{"compound": "Ti6PdBi", "space_group": "Pm-3", "system": "neutral Pd vacancy, 32-atom cell, from the pure elements", "method": "HSE06", "remark": "doubtful: it includes the strain energy of another functional's geometry", "energy of formation [eV]": 5.08}
{"compound": "Ni4Ag3In3", "space_group": "P-3m1", "system": "neutral Ag vacancy (11-fold site), 30-atom cell, from the pure elements", "method": "r2SCAN+rVV10", "energy of formation [eV]": 1.17}
{"compound": "HgZn4S4Se", "space_group": "Cm", "system": "neutral v_S (site 1 of 4), 30-atom cell, μi = μi(pure element)", "method": "HSE06", "remark": "doubtful: it includes the strain energy of another functional's geometry", "energy of formation [eV]": 3.78}
{"compound": "lanthanum tin selenide LaSnSe", "space_group": "I4/mmm", "system": "neutral Se_i, 30-atom cell, μi = μi(pure element)", "method": "rev-vdW-DF2", "remark": "doubtful: it includes the strain energy of another functional's geometry", "energy of formation [eV]": -0.16}
{"compound": "intermetallic Ba2Ag4Zn3Ga", "space_group": "P-4m2", "system": "neutral v_Ag (site 1 of 3), 30-atom cell, μi = μi(pure element)", "method": "PBEsol", "energy of formation [eV]": 0.64}
{"compound": "Zn6S3SeTe2", "space_group": "Cm", "system": "neutral v_S (site 1 of 3), 24-atom cell, μi = μi(pure element)", "method": "PBEsol", "remark": "doubtful: it relaxed to a cell whose proportions differ from the given one's by over 8%", "energy of formation [eV]": 3.54}
{"compound": "intermetallic CaYPt4In2", "space_group": "P-6m2", "system": "neutral In_Y, 32-atom cell, μi = μi(pure element)", "method": "PBEsol", "energy of formation [eV]": 2.30}
{"compound": "NbMoSe4", "system": "neutral Se vacancy (next to 2 Mo and 1 Nb) in a sheet, 36-atom cell, from the pure elements", "method": "HSE06", "remark": "doubtful: it includes the strain energy of another functional's geometry", "energy of formation [eV]": 2.50}
{"compound": "intermetallic Y4Ni3Bi8", "space_group": "P-4m2", "system": "neutral Ni_i, 30-atom cell, μi = μi(pure element)", "method": "r2SCAN+rVV10", "energy of formation [eV]": 0.01}
{"compound": "SnGe2Si3N8", "space_group": "R-3m", "system": "neutral Ge-on-Si antisite, 28-atom cell, from the pure elements", "method": "MS1", "remark": "doubtful: it includes the strain energy of another functional's geometry", "energy of formation [eV]": 2.47}
{"compound": "intermetallic RuCu8Al3", "space_group": "P3m1", "system": "neutral v_Cu (site 6 of 8), 36-atom cell, μi = μi(pure element)", "method": "optB88-vdW", "remark": "doubtful: it includes the strain energy of another functional's geometry", "energy of formation [eV]": 0.20}
{"compound": "TiTe", "space_group": "P4/nmm", "system": "neutral Te vacancy, 32-atom cell, Ti-rich", "method": "r2SCAN+D3(BJ)", "energy of formation [eV]": 1.33}
{"compound": "hafnium ruthenium silicide Hf2RuSi2", "space_group": "P4/mbm", "system": "neutral Si_i, 30-atom cell, μi = μi(pure element)", "method": "r2SCAN", "energy of formation [eV]": 1.40}
{"compound": "lanthanum iridium copper silicide La2Ir4CuSi3", "space_group": "P-4m2", "system": "neutral O_i, 30-atom cell, μi = μi(pure element)", "method": "PBEsol", "energy of formation [eV]": -2.04}
{"compound": "intermetallic Nb5Pt4Cu", "space_group": "P4/mmm", "system": "neutral Nb_Pt (site 1 of 2), 40-atom cell, μi = μi(pure element)", "method": "optB88-vdW", "remark": "doubtful: it includes the strain energy of another functional's geometry", "energy of formation [eV]": 2.33}
{"compound": "CuGaSiSe4", "space_group": "I-4", "system": "neutral v_Si, 35-atom cell, μi = μi(pure element)", "method": "r2SCAN", "energy of formation [eV]": 2.71}